First-principles data

| compound | symmetry | theory | average LO phonon energy [meV] |
|---|---|---|---|
| CuAuIn2S4 | Fmm2 | DFT (r2SCAN) | 23 |
| trigonal Ba3SeS2 | P-3m1, no. 164 | r²SCAN+rVV10 and r²SCAN | 28 |
| Nb2RuPdSn2 | I-42d | DFT (r2SCAN) | 31 |
| monoclinic Nd2O4 | C2/m, no. 12 | DFT (r2SCAN) | 61 |
| cubic Y2BaO4 | Fd-3m, no. 227 | DFT (r2SCAN) | 63 |
| monoclinic GaZnAgS3 | Cm, no. 8 | DFT (r2SCAN) | 39 |
| PbO | Pnma | r²SCAN+rVV10 and r²SCAN | 46 |
| orthorhombic MgB2C2 | Pnnm, no. 58 | DFT (r2SCAN) | 77 |
| cubic Sc2MgO4 | Fd-3m, no. 227 | DFT (r2SCAN) | 83 |
| monoclinic ordered Sn0.25Ge0.75S | Pm, no. 6 | r²SCAN+rVV10 and r²SCAN | 34 |
| Li3PS4 | Pmn21 | DFT (r2SCAN) | 55 |
| rhombohedral CuLuO2 | R-3m, no. 166 | DFT (r2SCAN) | 52 |
| tetragonal CuLaOTe | P4/nmm, no. 129 | DFT (r2SCAN) | 35 |
| tetragonal CaSr2AsN | P4/mmm, no. 123 | r²SCAN+rVV10 and r²SCAN | 29 |
| rhombohedral AlScMgO4 | R3m, no. 160 | DFT (r2SCAN) | 84 |